When FeCo in Fd-3m is calculated with DFT-r2SCAN, the density is 8.40 g/cm³, the energy above competing phases is 120 meV/atom, the cohesive energy is 4.79 eV/atom and the states at Fermi level is 0.64 per eV per atom. Measurements on FeCo (phase not stated) find a density of 8031 kg/m³, or 8.031 g/cm³.
When Hf2NbIn in P4/mmm is calculated with DFT-r2SCAN, the density is 11.22 g/cm³, the energy above competing phases is -5 meV/atom, the cohesive energy is 5.57 eV/atom and the states at Fermi level is 0.83 per eV per atom.
When Th3Si2 in P4/mbm is calculated with DFT-r2SCAN, the density is 9.71 g/cm³, the energy above competing phases is -53 meV/atom, the cohesive energy is 6.11 eV/atom and the states at Fermi level is 0.81 per eV per atom. As measured, Th3Si2 (P4/mbm) has a density of 9.75 g/cm³ (tetragonal, theoretical (X-ray) density).
When LiSnAs in P63mc is calculated with r2SCAN+rVV10, the density is 4.33 g/cm³, the energy above competing phases is 117 meV/atom and the cohesive energy is 3.03 eV/atom.
When Ag2IrO4 in C2/m is calculated with DFT-r2SCAN, the density is 8.80 g/cm³, the energy above competing phases is 2 meV/atom, the cohesive energy is 3.96 eV/atom and the states at Fermi level is 0.44 per eV per atom.
When AcHg2O in P21/m is calculated with DFT-r2SCAN, the density is 10.76 g/cm³, the energy above competing phases is -63 meV/atom, the cohesive energy is 3.58 eV/atom and the states at Fermi level is 0.26 per eV per atom.
We ran DFT-r2SCAN on HfGe2 in P6222 and found that its density is 10.19 g/cm³, its energy above competing phases is 64 meV/atom, its cohesive energy is 5.12 eV/atom and its states at Fermi level is 0.33 per eV per atom.
When NaLiHfO3 in C2/c is calculated with DFT-r2SCAN, the density is 6.36 g/cm³, the energy above competing phases is 22 meV/atom and the cohesive energy is 5.83 eV/atom.
When zircon-type GdVO4 is calculated with DFT-r2SCAN, the density is 5.48 g/cm³, the energy above competing phases is -211 meV/atom and the cohesive energy is 6.59 eV/atom. In experiments on it, the density is 5.47 g/cm³ (single crystal).
When Rb2NaMnF6 in I4/mmm is calculated with DFT-r2SCAN, the density is 4.01 g/cm³, the energy above competing phases is -32 meV/atom and the cohesive energy is 4.15 eV/atom.
When LiGd2RuO6 in P21/c is calculated with DFT-r2SCAN, the density is 7.47 g/cm³, the energy above competing phases is -22 meV/atom and the cohesive energy is 5.96 eV/atom.
We ran r2SCAN+rVV10 on Tb4GeTe3 in Cmmm and found that its density is 7.99 g/cm³, its energy above competing phases is 5 meV/atom and its states at Fermi level is 0.36 per eV per atom.
When Li4Sn in R-3m is calculated with DFT-r2SCAN, the density is 2.71 g/cm³, the energy above competing phases is 16 meV/atom, the cohesive energy is 2.30 eV/atom and the states at Fermi level is 0.19 per eV per atom.
We ran DFT-r2SCAN on Y3HfN4 in Cmmm and found that its density is 7.60 g/cm³, its energy above competing phases is 10 meV/atom, its cohesive energy is 6.72 eV/atom and its states at Fermi level is 0.14 per eV per atom.
We ran DFT-r2SCAN on Sc3AlSi2 in Immm and found that its density is 3.22 g/cm³, its energy above competing phases is 40 meV/atom, its cohesive energy is 4.89 eV/atom and its states at Fermi level is 0.56 per eV per atom.
We ran DFT-r2SCAN on ScMo2 in Fd-3m and found that its density is 7.24 g/cm³, its energy above competing phases is 20 meV/atom, its cohesive energy is 5.06 eV/atom and its states at Fermi level is 1.01 per eV per atom.